C_O in the TiN(001)–m-ZrO₂(010)–TiN(001) capacitor stack (3.1 Å from the electrode's outer plane at interface 1, in the monoclinic ZrO2, at a site bonded to 1 Ti + 2 Zr, 9.2×10¹³ per cm²) was studied in hybrid DFT (HSE06) (remark: one site in one model; the defect moves or rebonds away from this site; includes a wider rearrangement of the stack; another form of the defect shifts it differently; only its sign was checked against measurements), where its shift of the electron barrier (positive if the effective work function rises) equals 0.43 eV.